Calculated properties

formula  symmetry  system  functional  remark  result
InGaZnO4 in a low-density amorphous state at 4.75 g/cm³  -  Zn atom (bonded to 4 O; 2.44 Å from the defect) at interstitial H (charge -1; as a hydroxyl; nearest metals Zn at 2.4 Å, In at 2.5 Å, Zn at 2.5 Å, Zn at 2.9 Å and Ga at 3.1 Å)  LAK on r2SCAN geometries  such values missed their lab check; a learned potential made the glass; metals trap two of the electrons, and in HSE06 such forms are almost never as stable as charge +1; the sign means little, as η is near 1  ⁶⁷Zn quadrupole coupling constant (C_Q) 12.4 MHz
HfO2  P21/c  baddeleyite structure, axes a < b < c, β = 100°, in uniaxial strain normal to (100), lateral lattice held  DFT (r2SCAN)  past the first instability in r2SCAN  frequency of the softest non-translational phonon mode in a small supercell under 12% tensile strain (negative values denote imaginary modes) 2.00 THz
amorphous Al2O3 with 7.2 OH per nm²  -  reaction [C5H9O2]* + Mo(CO)6 → [C5H9O2]Mo(CO)5* + CO at a full inhibitor layer of pivalic acid (bound by tBuCOOH + OH* → C5H9O2* + H2O; 3.6 per nm²), less one molecule per cell,, 1.11 nm² cell, gas at 10 Pa  transition-state theory on HSE06-D3(BJ)//r2SCAN+rVV10  not checked against measurements; one patch of a glass that a learned potential made; the slab has a lower form; with estimated vibrations  activation energy of the reaction from the adsorbed state, from the local Arrhenius slope at 250 °C 1.79 eV; log10 of the rate constant from the adsorbed state in s⁻¹ at 250 °C -5.0; log10 of the backward rate constant (s⁻¹) at 250 °C 8.0; log10 of the reactive uptake coefficient at 250 °C -16.8
clean (111) surface of cubic bixbyite In2O3 following hydrogen adsorption to a coverage of 10.1 atoms/nm²  -  periodic surface cell, 1.78 nm² in area  r2SCAN+rVV10  a rebuilt layer, which a real surface needn't reach; electrons probably enter the slab's conduction band, so it's sensitive to the cell and method  back bonds broken per computational cell 23
7.6×10²⁰ cm⁻³ Ge-doped SiC (polytype 3C, F-43m, C-site dopant fraction 1.56%)  -  neutral dopants in a periodic supercell, undoped r2SCAN lattice parameters, without SOC  LAK on r2SCAN geometries  not checked against measurements  dopant scattering strength for electrons 0.00 eV from the band edge at scattering vector 1.44 Å⁻¹, as rms matrix element times cell volume 71 eV Å³
amorphous indium gallium zinc oxide with an atomic ratio of In:Ga:Zn = 4:2:3  -  O atom (neighbours Zn at 1.98 Å (which has 4 O), Zn at 2.00 Å (4 O), In at 2.13 Å (6 O), Zn at 2.16 Å (5 O)), pristine, quenched model 4, 1 eV broadening, energies calibrated against the measured ZnO peak  r2SCAN with a full core hole  not checked against measurements; a learned potential made the glass  oxygen K-edge photoabsorption cross section at peak 1 of 3 1.08 Mb; σ_peak (O K-edge, 2nd of 3 peaks) 0.75 Mb; oxygen K-edge X-ray absorption cross section at peak 3 of 3 0.50 Mb
reaction MoF5* + Si* → MoF4* + SiF* on Si-terminated tetragonal MoSi2(112)  -  -  r2SCAN+rVV10//rev-vdW-DF2  the same calculation in rev-vdW-DF2 missed its lab check; further bonds break past the saddle  activation energy relative to the separately adsorbed reactants 0.97 eV
the gas-phase dissociative electron attachment e⁻ + PhEt → CH2Ph⁻ + CH3  -  parent molecule: ethylbenzene  r2SCAN-D4//ωB97X-D3(BJ)  not checked against measurements  0 K thermochemical limit for the reaction 2.11 eV
disordered RuO2 layer on Ru(0001), with 3.8 OH per nm² (a model of ruthenium's native oxide)  -  reaction Ru(tmm)(CO)3 → Ru(tmm)(CO)2* + CO* (and then CO leaves to the gas; Ru(tmm)(CO)3 = tricarbonyl(trimethylenemethane)ruthenium), 1.57 nm² cell  RPBE//r2SCAN+rVV10  r2SCAN+rVV10 missed its lab check on barriers; its electronic state is in doubt; one patch of a glass that a learned potential made  apparent activation energy relative to the separated reactants 2.24 eV
AlMe2(OiPr) adsorbed on bare monoclinic ZrO2(-111)  -  coverage 0.75 per nm², intact  r2SCAN+rVV10  -  adsorption-induced deformation energy of the surface 0.52 eV; adsorbate distortion energy 0.78 eV; interaction energy of the deformed adsorbate and surface -4.67 eV; non-local dispersion part of the adsorption energy -0.63 eV
gas-phase dissociation GaMe(NCO)⁺ → Ga(NCO)⁺ + CH3  -  -  ωB97M-V//ωB97X-D3(BJ)  not checked against measurements  ΔE_diss(0 K) 3.85 eV
amorphous indium gallium zinc oxide with an atomic ratio of In:Ga:Zn = 1:1:2  -  O atom (bonded to 1 In, 1 Ga and 1 Zn; 2.36 Å from the defect) at an O vacancy holding two H (charge 0; as two H on metals; the missing O was bonded to 1 In, 1 Ga and 2 Zn; nearest metals In at 1.9 Å, Zn at 2.4 Å, Zn at 2.4 Å, Ga at 2.7 Å and Zn at 3.4 Å)  HSE06 on r2SCAN geometries  such values missed their lab check; a learned potential made the glass; includes a lasting rearrangement of the glass  ¹⁷O NMR quadrupolar coupling parameter C_Q 5.52 MHz